First-principles data

MACE-MPA-0 (machine-learned potential) predicts that a neutral O interstitial in Ba2MgSbO6 (Fm-3m) (30-atom cell, from the pure elements) (remark: doubtful) has a formation energy of 1.03 eV. GGA-PBEsol gives a neutral Zr-on-In antisite in Zr₂PdCu₃In₂ (P4̄m2) (32-atom cell, μi = μi(pure element)) a formation energy of 1.19 eV.